{"compound": "monoclinic intermetallic SrCa2Ni", "space_group": "#12", "method": "r²SCAN", "second-order elastic constant C46 [GPa]": 2.4}
{"compound": "Sc3NiGa2Al3", "space_group": "P-62m", "method": "r²SCAN", "second-order elastic constant C11 [GPa]": 200, "second-order elastic constant C12 [GPa]": 48.9, "second-order elastic constant C13 [GPa]": 64.1, "second-order elastic constant C33 [GPa]": 187, "second-order elastic constant C44 [GPa]": 104}
{"compound": "tetragonal ordered Hf0.5Ti0.5MnIrAl", "space_group": "#115", "method": "r²SCAN", "second-order elastic constant C11 [GPa]": 284, "second-order elastic constant C12 [GPa]": 57.8, "second-order elastic constant C13 [GPa]": 148, "second-order elastic constant C33 [GPa]": 198, "second-order elastic constant C44 [GPa]": 118, "second-order elastic constant C66 [GPa]": 37.1}
{"compound": "orthorhombic gadolinium(III) sulfide", "space_group": "#62", "method": "r²SCAN", "second-order elastic constant C11 [GPa]": 110, "second-order elastic constant C12 [GPa]": 56.6, "second-order elastic constant C13 [GPa]": 64.3, "second-order elastic constant C22 [GPa]": 159, "second-order elastic constant C23 [GPa]": 52.8, "second-order elastic constant C33 [GPa]": 125}